crystal  symmetry  theory  shear modulus [GPa]  Young's modulus [GPa]
VCrAlGe  F-43m, no. 216  r2SCAN  29  80